At the B2GP-PLYP-D3(BJ)//ωB97X-D3(BJ) level, the gas-phase dissociative electron attachment e⁻ + Rh(PMe3) → Rh⁻ + PMe3 (remark: not checked against measurements; an atom's spin-orbit lowering may be too small) shows a thermochemical threshold E_th(0 K) of 1.46 eV.

At the CCSD(T)//ωB97X-D3(BJ) level, the gas-phase DEA reaction HNCO + e⁻ → NCO + H⁻ (parent molecule: isocyanic acid) (remark: not checked against measurements) shows a thermochemical threshold E_th(0 K) of 4.00 eV.

According to PBE0-D3(BJ)//ωB97X-D3(BJ), the electron-induced heterolytic cleavage CoOF → CoO⁺ + F⁻ in the gas phase (remark: not checked against measurements) has a thermochemical threshold E_th(0 K) of 10.38 eV.

At the r²SCAN-D4//ωB97X-D3(BJ) level, the gas-phase dissociative ionization e⁻ + CrCp2 → CrCp + Cp⁺ + 2 e⁻ (remark: not checked against measurements) shows a thermochemical threshold E_th(0 K) of 12.23 eV.

At the B2GP-PLYP-D3(BJ)//ωB97X-D3(BJ) level, the gas-phase dissociative ionization e⁻ + 4-CF3C6H4NH2 → C7H5F3N⁺ (SMILES [NH]c1ccc(C(F)(F)F)cc1) + H + 2 e⁻ (parent molecule: 4-(trifluoromethyl)aniline) (remark: this method's mean absolute error is over its lab check's limit) shows a thermochemical threshold E_th(0 K) of 12.33 eV.

According to CCSD(T)//ωB97X-D3(BJ), the gas-phase dissociative electron attachment e⁻ + CF3CH2CH3 → CH3CHCF3 + H⁻ (parent molecule: 1,1,1-trifluoropropane) (remark: not checked against measurements) has a thermochemical threshold E_th(0 K) of 3.59 eV.

According to B2GP-PLYP-D3(BJ)//ωB97X-D3(BJ), the gas-phase dissociative ionization e⁻ + AuMe(PH3) → Au(PH3)⁺ + CH3 + 2 e⁻ (remark: not checked against measurements) has a thermochemical threshold E_th(0 K) of 9.74 eV.

At the ωB97M-V//ωB97X-D3(BJ) level, the gas-phase dissociative ionization e⁻ + MoCp2(OH)2 → MoCp2(OH)⁺ + OH + 2 e⁻ (remark: not checked against measurements) shows a thermochemical threshold E_th(0 K) of 8.49 eV.

According to ωB97M-V//ωB97X-D3(BJ), the gas-phase dissociative ionization e⁻ + SH(OMe) → SH⁺ + OCH3 + 2 e⁻ (remark: not checked against measurements) has a thermochemical threshold E_th(0 K) of 12.92 eV.

According to r²SCAN-D4//ωB97X-D3(BJ), the electron-induced heterolytic cleavage CHBrI2 → CHBrI⁺ + I⁻ in the gas phase (remark: not checked against measurements) has a thermochemical threshold E_th(0 K) of 6.67 eV.

At the ωB97M-V//ωB97X-D3(BJ) level, the WCl4⁻ + S dissociation channel of electron attachment to an isolated WSCl4 molecule (remark: not checked against measurements; unsure, as CCSD(T) disagrees) shows a thermochemical threshold E_th(0 K) of 1.42 eV.

At the r²SCAN-D4//ωB97X-D3(BJ) level, electron-attachment-induced PF3 loss from gas-phase IrCl(PF3)2 giving IrCl(PF3)⁻ (remark: not checked against measurements; includes a large, rough spin-orbit shift) shows a thermochemical threshold E_th(0 K) of -0.48 eV.

At the PBE0-D3(BJ)//ωB97X-D3(BJ) level, the electron-induced heterolytic cleavage RhOBr → RhBr⁺ + O⁻ in the gas phase (remark: not checked against measurements) shows a thermochemical threshold E_th(0 K) of 10.97 eV.

According to ωB97M-V//ωB97X-D3(BJ), the gas-phase dissociative ionization e⁻ + AsCl2(OtBu) → AsCl2 + OtBu⁺ (rearranged) + 2 e⁻ (remark: not checked against measurements) has a thermochemical threshold E_th(0 K) of 8.94 eV.

According to B2GP-PLYP-D3(BJ)//ωB97X-D3(BJ), the gas-phase dissociative electron attachment e⁻ + Mo(CO)(CNMe) → Mo(CO) + CNMe⁻ (as loosely held pieces) (CNMe: methyl isocyanide) (remark: not checked against measurements; a ground state's spin is unsure) has a thermochemical threshold E_th(0 K) of 2.30 eV.

According to CCSD(T)//ωB97X-D3(BJ), the reaction SiF(NH3)(g) + e⁻ → Si(NH3)⁻(g, weakly bound fragment complex) + F(g) (remark: not checked against measurements) has a thermochemical threshold E_th(0 K) of 5.15 eV.

At the PBE0-D3(BJ)//ωB97X-D3(BJ) level, the gas-phase dissociative ionization e⁻ + Al(OAc) → Al + OAc⁺ (rearranged) + 2 e⁻ (remark: not checked against measurements) shows a thermochemical threshold E_th(0 K) of 12.99 eV.

At the ωB97M-V//ωB97X-D3(BJ) level, the gas-phase dissociative ionization e⁻ + iPr → CH3CH⁺ (rearranged) + CH3 + 2 e⁻ (parent molecule: isopropyl radical) (remark: not checked against measurements) shows a thermochemical threshold E_th(0 K) of 11.41 eV.

According to B2GP-PLYP-D3(BJ)//ωB97X-D3(BJ), the gas-phase dissociative ionization e⁻ + BH3(NMe3) → BH2(NMe3)⁺ + H + 2 e⁻ (remark: not checked against measurements) has a thermochemical threshold E_th(0 K) of 9.31 eV.

At the B2GP-PLYP-D3(BJ)//ωB97X-D3(BJ) level, the gas-phase dissociative electron attachment e⁻ + MgHEt → MgEt + H⁻ (remark: not checked against measurements) shows a thermochemical threshold E_th(0 K) of 2.30 eV.

At the B2GP-PLYP-D3(BJ)//ωB97X-D3(BJ) level, the gas-phase dissociative electron attachment e⁻ + GaMe2(nPr) → GaMe(nPr)⁻ + CH3 (remark: not checked against measurements) shows a thermochemical threshold E_th(0 K) of 2.20 eV.

According to PBE0-D3(BJ)//ωB97X-D3(BJ), the gas-phase ion-pair formation e⁻ + TiCl(NMe2) → TiCl⁺ + NMe2⁻ + e⁻ (remark: not checked against measurements) has a thermochemical threshold E_th(0 K) of 10.13 eV.

At the PBE0-D3(BJ)//ωB97X-D3(BJ) level, dissociative ionization of gas-phase NiO(OH) by electron impact to give Ni(OH)⁺ + O + 2e⁻ (remark: not checked against measurements) shows a thermochemical threshold E_th(0 K) of 12.15 eV.

At the r²SCAN-D4//ωB97X-D3(BJ) level, the gas-phase DEA reaction Si(CF3)Cl3 + e⁻ → Si(CF3)Cl2 + Cl⁻ (remark: not checked against measurements) shows a thermochemical threshold E_th(0 K) of 1.04 eV.

According to r²SCAN-D4//ωB97X-D3(BJ), dissociative ionization of gas-phase Rh(O)H2 by electron impact to give Rh(O)H⁺ + H + 2e⁻ (remark: not checked against measurements) has a thermochemical threshold E_th(0 K) of 11.61 eV.

According to r²SCAN-D4//ωB97X-D3(BJ), the gas-phase ion-pair formation e⁻ + BMe2(OSiMe3) → BMe2⁺ + OSiMe3⁻ + e⁻ (remark: not checked against measurements) has a thermochemical threshold E_th(0 K) of 9.41 eV.

According to r²SCAN-D4//ωB97X-D3(BJ), the gas-phase dissociative electron attachment e⁻ + GeH3(iBu) → GeH2(iBu) + H⁻ (remark: not checked against measurements) has a thermochemical threshold E_th(0 K) of 2.77 eV.

According to ωB97M-V//ωB97X-D3(BJ), the gas-phase dissociative electron attachment e⁻ + Ta(NEt)I3 → TaI3⁻ + NEt (remark: not checked against measurements; the double hybrid and the other functionals disagree) has a thermochemical threshold E_th(0 K) of 4.12 eV.

At the ωB97M-V//ωB97X-D3(BJ) level, the gas-phase dissociative electron attachment e⁻ + Co(SiH3)(CO)3 → Co(CO)3⁻ + SiH3 (remark: not checked against measurements; the double hybrid and the other functionals disagree) shows a thermochemical threshold E_th(0 K) of 0.71 eV.

At the ωB97M-V//ωB97X-D3(BJ) level, the gas-phase dissociative electron attachment e⁻ + thd → (CH3)3CCCHC(O)C(CH3)3 + O⁻ (parent molecule: the neutral radical of the 2,2,6,6-tetramethyl-3,5-heptanedionato ligand) (remark: not checked against measurements) shows a thermochemical threshold E_th(0 K) of 3.94 eV.

According to ωB97M-V//ωB97X-D3(BJ), the gas-phase ion-pair formation e⁻ + SiH3(SH) → SiH2(SH)⁺ + H⁻ + e⁻ (remark: not checked against measurements) has a thermochemical threshold E_th(0 K) of 10.27 eV.

At the B2GP-PLYP-D3(BJ)//ωB97X-D3(BJ) level, the electron-induced heterolytic cleavage BCl2(OH2) → BCl(OH2)⁺ + Cl⁻ in the gas phase (remark: not checked against measurements) shows a thermochemical threshold E_th(0 K) of 7.39 eV.